Computed values

r²SCAN gives K5Pt2H2S4O12Cl4F (Cm) a net spin moment of 0.00 μB per atom.

r²SCAN gives Ir3O7 (C2/c) a net spin moment of 0.00 μB per atom.

r²SCAN predicts that Sc3O (R-3m) (remark: the magnetic order is undecided) has a net spin moment of 0.34 μB per atom.

optB86b-vdW predicts that Ga3IO8 (P2) has a net spin moment of 0.00 μB per atom.

r²SCAN gives ordered In0.25Al0.75Sb0.75As0.25 (Pmc2_1) a net spin moment of 0.00 μB per atom.

r²SCAN predicts that Hf2Au2H (P-4m2) has a net spin moment of 0.00 μB per atom.

HSE06 gives Hf2N2Te (P6_3/mmc) a net spin moment of 0.00 μB per atom.

r²SCAN+U gives Y16Ni15ThO56 (R-3m) a net spin moment of 0.00 μB per atom.

r²SCAN gives magnesium selenide (Pa-3) a net spin moment of 0.00 μB per atom.

r²SCAN+rVV10 predicts that Th3N3BrF2 (R-3m) has a net spin moment of 0.00 μB per atom.

r²SCAN predicts that Ni7Pt4 (P-1) has a net spin moment of 0.65 μB per atom.

r²SCAN+rVV10 predicts that CsV2Sb2 (C2/m) (remark: the magnetic order is undecided) has a net spin moment of 0.24 μB per atom.

r²SCAN+rVV10 predicts that CuMg2GaTe4 (I-42m) has a net spin moment of 0.00 μB per atom.

r²SCAN gives Na2Ga2ThSi3O12 (I41/acd) a net spin moment of 0.00 μB per atom.

HSE06 gives LiTi2N3 (Cmcm) a net spin moment of 0.00 μB per atom.

r²SCAN gives Ti2CuAl5 (P4/mmm) a net spin moment of 0.00 μB per atom.